| Crystal | Space group | Functional | Result |
|---|---|---|---|
| Na2CoSi4O10 | P-1, no. 2 | r2SCAN+U | conduction-band effective mass 2.20 m0 |
| AgBSe2 | C2/c | r²SCAN | electron density-of-states effective mass 0.83 m0; conduction-band effective DOS at 300 K 1.9e+19 cm^-3; ΔE to next CB 0.00 eV; effective mass of a hole (m*h) 1.2 m0; hole density-of-states effective mass 1.9 m0; effective density of states in the valence band at 300 K 6.4e+19 cm^-3 |
| Zr2InS | R3m, no. 160 | r²SCAN | EFG Vzz (In) -21.5 ×10²¹ V/m²; electric field gradient asymmetry η at the indium nucleus 0.00; In quadrupolar coupling constant CQ (absolute value) 402 MHz; highest NQR transition frequency for In 66.9 MHz; EFG Vzz (S) 0.05 ×10²¹ V/m²; electric field gradient asymmetry η at the sulfur nucleus 0.00 |
| AuSnSb2 | Cmmm, no. 65 | r2SCAN+rVV10 | plasma energy 8.10 eV; vF,rms 12.0 ×10⁵ m/s; electrical resistivity times electron MFP 9.53 ×10⁻¹⁶ Ω m²; smallest principal plasma frequency 7.81 eV; largest principal value of ωp 8.56 eV; resistivity scaling figure of merit ρλ for the best axis 8.60 ×10⁻¹⁶ Ω m² |